Computed values

Task: estimate the AM05 result for a neutral Ba vacancy (site 2 of 2) in Ba3CaRu2O9 in P-3m1 (30-atom cell, from the pure elements) (remark: doubtful: it includes the strain energy of another functional's geometry).
Answer: ΔEf 6.39 eV

Task: estimate the MACE-MPA-0 (machine-learned potential) result for the point defect V_Ga× (3-fold site) in Ga₂CS in P3m1 ((0001) biaxial strain ε = +2% (indexed on the ordered crystal's axes), 36 atoms per cell, elemental reference states).
Answer: ΔEf 2.41 eV